Simulation summary

HISS gives the V_O defect in θ-Al2O3 in C2/m, no. 12 (oxygen site having 3 aluminum neighbours, mean distance 1.79 Å, excess of spin-up over spin-down worth 1 μB at charge +1 and 0 μB at charge 0, charge +1 relaxed to a metastable form) (remark: one charge is never the lowest (negative U); such values missed their lab check) a relaxation energy (charge +1, from the geometry of charge 0) of 1.62 eV, a Huang Rhys factor (charge +1, from the geometry of charge 0) of 30, an effective phonon energy (charge +1, along the +1/0 configuration coordinate) of 47 meV, a relaxation energy (charge 0, from the geometry of charge +1) of 1.68 eV, a Huang Rhys factor (charge 0, from the geometry of charge +1) of 28 and an effective phonon energy (charge 0, along the +1/0 configuration coordinate) of 53 meV.
r2SCAN+rVV10 predicts that initially bare Si0.5Ge0.5(100), with buckled dimers (p(2×2)), after adsorbing 13.1 O per nm² (1.23 nm² cell) (remark: a rebuilt layer, which a real surface needn't reach; one random arrangement of the alloy) has a mean Bader charge before the modification (surface Si bonded to 2 O of the added atoms) of 0.14 e, a mean Bader charge after the modification (surface Si bonded to 2 O of the added atoms) of 1.90 e, a mean length of the intact back bonds to Ge before the modification (surface Si bonded to 2 O of the added atoms) of 2.429 Å and a mean length of the intact back bonds to Ge after the modification (surface Si bonded to 2 O of the added atoms) of 2.413 Å.
ωB97M-V//ωB97X-D3(BJ) predicts that the homogeneous gas reaction in which AlH(CH3)2 and SiH(CH3)3 swap ligands to yield AlH2(CH3) and Si(CH3)4 (remark: not checked against measurements) has a reaction enthalpy at 298 K of -2.6 kJ/mol, a Gibbs energy of reaction at 100 °C and 1 bar of 5.9 kJ/mol, a Gibbs energy of reaction at 200 °C and 1 bar of 7.8 kJ/mol, a Gibbs energy of reaction at 300 °C and 1 bar of 9.5 kJ/mol and a Gibbs energy of reaction at 400 °C and 1 bar of 11.1 kJ/mol.
DD-r2SCAN gives the Bi_Si–F_i center in Si (most stable geometry for each charge state) (remark: the pair may not be bound) a transition level above valence band (+2/0) of 0.08 eV, a pressure coefficient of the transition level's height above the valence band (+2/0) of -19 meV/GPa and a pressure coefficient of the transition level's depth below the conduction band (+2/0) of 2 meV/GPa.